{"compound": "Cu4LaSi4Y", "space_group": "Cmmm", "method": "LAK", "remark": "doubtful: it includes the strain energy of another functional's geometry", "formation energy referenced to the I4/mmm phases of YCu2Si2 and LaCu2Si2 [meV atom⁻¹]": 12.49}